crystal; space group; system; theory; remark; result
tetragonal SnGa3Pt4Sr2; #115; Ge atom occupying a Sn lattice site, 1 in 4; LDA; -; density of states within about 0.4 eV of the Fermi level 0.487 states/eV per atom
tetragonal AuPt; #129; neutral N at an interstitial site, 36-atom cell; GGA-PBEsol; -; density of states within about 0.4 eV of the Fermi level 0.741 states/eV per atom
theta-CuAl2; #140; Sb atom occupying an Al lattice site, 3.12% Sb; GGA-PBEsol; -; density of states within about 0.4 eV of the Fermi level 0.313 states/eV per atom
NbRh2Cu; P4/mmm; -; HSE; -; density of states within about 0.4 eV of the Fermi level 0.211 states/eV per atom
Sc3C2Sb; P63/mmc; -; r²SCAN+rVV10; doubtful: the average over energy may be far from the value at the Fermi level itself, and can even change the other way; density of states within about 0.4 eV of the Fermi level 0.520 states/eV per atom
AgIn6Au5Sn3; P1; neutral Sn-on-Au antisite (next to 1 Ag, 6 In and 1 Sn), 30-atom cell; GGA-PBEsol; -; density of states within about 0.4 eV of the Fermi level 0.334 states/eV per atom
fluorite-type NiSi2; -; Pb atom occupying a Ni lattice site, 1 in 16; HSE; -; density of states within about 0.4 eV of the Fermi level 0.267 states/eV per atom
tetragonal Cd2Ta3; #139; -; GGA-PBEsol; -; density of states within about 0.4 eV of the Fermi level 0.553 states/eV per atom
hexagonal IrCr3Hf2; #194; Ti atom occupying a Hf lattice site, 25% Ti; LDA; -; density of states within about 0.4 eV of the Fermi level 0.937 states/eV per atom
tetragonal Zn2Cu2Ca; #139; neutral Cu self-interstitial, 25-atom cell; LDA; -; density of states within about 0.4 eV of the Fermi level 0.432 states/eV per atom
cubic Ir4W3MoZr4Hf4; #215; -; r²SCAN+SOC; -; "density of states within about 0.4 eV of the Fermi level 0.752 states/eV per atom; energy of mixing from HfZrMoIr and HfZrWIr in the F-43m structure 0.589 meV/atom"
CaRu2P2; I4/mmm; neutral Ca vacancy, 25-atom cell; r²SCAN+rVV10; -; density of states within about 0.4 eV of the Fermi level 0.354 states/eV per atom
Ta3Si2; P4/mbm; neutral Ta-on-Si antisite, 30-atom cell; r²SCAN; -; density of states within about 0.4 eV of the Fermi level 0.474 states/eV per atom
hexagonal InNb4SiC2; #187; -; optB88-vdW; -; density of states within about 0.4 eV of the Fermi level 0.450 states/eV per atom
rhombohedral Al3FeZr2; #166; Ta atom occupying a Zr lattice site, 1 in 8; r²SCAN; -; "density of states within about 0.4 eV of the Fermi level 0.697 states/eV per atom; spin polarisation near the Fermi level 3.41 %; net spin moment of the cell 7.677 μB; largest spin moment on one atom 2.643 μB"
orthorhombic Rh4ScLa2Ge3; #21; Sb atom occupying a Ge lattice site (8-fold site), 1 in 9; HSE; -; density of states within about 0.4 eV of the Fermi level 0.415 states/eV per atom
WTi3O8; Pmm2; -; GGA-PBEsol; -; "density of states within about 0.4 eV of the Fermi level 0.477 states/eV per atom; spin polarisation near the Fermi level 19.80 %; largest spin moment on one atom 0.361 μB"
Zr2CrTiMn2; Cmcm; -; GGA-PBEsol; -; "density of states within about 0.4 eV of the Fermi level 1.025 states/eV per atom; shear modulus (Hill average) 35.67 GPa; Young's modulus (Hill average) 100.2 GPa; highest zone-centre vibration of the computed cell 340.1 cm⁻¹; Poisson's ratio (Hill average) 0.404; longitudinal speed of sound in a polycrystal 5.533 km/s"
cubic Ru2TaMg; #225; Hf atom occupying a Ta lattice site, 25% Hf; MN12-SX; -; density of states within about 0.4 eV of the Fermi level 0.532 states/eV per atom
monoclinic VTa2TiSi8; #5; neutral Si vacancy (next to 2 Si, 4 Ta and 2 Ti), 36-atom cell; HSE; -; density of states within about 0.4 eV of the Fermi level 0.296 states/eV per atom
A15 IrNb3; -; Li atom occupying an Ir lattice site, 1 in 8; HLE17; -; density of states within about 0.4 eV of the Fermi level 0.977 states/eV per atom
hexagonal Rh2Ta; #194; neutral Rh vacancy (11-fold site), 36-atom cell; HSE; -; density of states within about 0.4 eV of the Fermi level 0.534 states/eV per atom
RuCo3CuAl3; P4mm; Zn substituting for Al (next to 8 Al, 4 Co, 1 Cu and 1 Ru), 1 in 12; r²SCAN+rVV10; -; "density of states within about 0.4 eV of the Fermi level 0.604 states/eV per atom; spin polarisation near the Fermi level -42.97 %; net spin moment of the cell 17.44 μB; largest spin moment on one atom 1.995 μB"
hexagonal Ag5La; #191; -; GGA-PBEsol; -; density of states within about 0.4 eV of the Fermi level 0.617 states/eV per atom